HSE06 gives Mg5HgS4Te2 (P3m1) a computed direct gap Eg,dir of 1.332 eV.
PBEsol gives Cr2MoZn12 (I4/m) a crystallographic density Dx of 7.769 g/cc, a mean nearest-neighbor separation of 2.657 angstrom, a lattice parameter a of 6.006 angstrom, a c-axis lattice parameter of 11.67 angstrom and a mean Zn-site bond distance (CN = 12) of 2.708 angstrom.
MVS gives Co2Pt (C2/m) (parallel spin alignment) a total magnetic moment per atom of 1.36 μB/atom.
In the lab, unstrained Tl2GeSe3 (triclinic, P-1) shows a band gap of 1.7 eV. PBEsol predicts that Tl2GeSe3 (P-1) (+0.75% (001) biaxial strain) has a computed E_gap of 0.85 eV.
LDA gives Nb2MoTe6 (C2/m) (remark: doubtful) a N(E) within ~0.2 eV of EF of 0.351 states/eV per atom.
r²SCAN predicts that Li3SbSSe3 (R3m) has an elastic modulus C33 of 13.54 GPa, an elastic modulus C44 of 7.71 GPa, a polycrystalline Poisson's ratio ν (Hill average) of 0.248, a polycrystalline P-wave velocity of 2.388 km/s, a transverse elastic wave velocity in the polycrystal of 1.383 km/s and a θD from the mean sound velocity of 145.1 K.
LDA gives Ga4Al4TeSe7 (P3m1) a directional harmonic mean hole mass ⟨1/mh*⟩⁻¹ of 0.267 m_e.
r²SCAN predicts that SrPb2SnTe4 (P4/mmm) (+2.25% shear, axes [110] and [001]) has a mean nearest-neighbor separation of 3.235 angstrom, a minimum first-shell distance around Sn of 3.205 angstrom and a distance from tin to the furthest atom in its first coordination sphere of 3.268 angstrom.
r²SCAN gives Cu2InGaS4 (I-42m) (under 3 GPa pressure) a computed E_gap of 0.75 eV.
PBEsol predicts that AuAlGeSe4 (I-4) has a θD from the mean sound velocity of 213.2 K.
SevenNet-l3i5+D3(BJ) (machine-learned potential) gives CCl3F3Ge (C2/m) a V/N of 22.0 Å³/atom.
HSE06+D3 predicts that C14H10N4O4 (P-1) (remark: doubtful) has an electron effective mass m* of 4.80 m_e.